DFT results

bare (110) face of molybdenum, reaction MoOCl4 → MoOCl3* + Cl* at a full inhibitor layer of trimethoxy(propyl)silane (bound by Si(nPr)(OMe)3 → SiC5H13O2* + CH2O* + ½ H2; 2.0 per nm²), less one molecule per cell,, in-plane cell area 1.54 nm² / r2SCAN+rVV10 (remark: not checked against measurements) / reaction energy to the adsorbed products, relative to the separated reactants: -7.64 eV
reaction Ru(acac)3* + O* → Ru(acac)2* + CH3C(O)2CHC(CH3)O* on Ru(0001), acac: acetylacetonate / r2SCAN+rVV10//rev-vdW-DF2 (remark: this method puts whole depositions too far uphill; an adsorbed state has a lower form, perhaps behind a barrier) / surface reaction energy ΔE, each adsorbate in its own cell: -0.82 eV
CCHCHCHCCH₂CH₂CHO* + O* → CCHCHCHCCH₂CH₂CO* + OH* on Rh(111) / rev-vdW-DF2 (remark: not checked against measurements) / surface reaction energy ΔE, each adsorbate in its own cell: -0.37 eV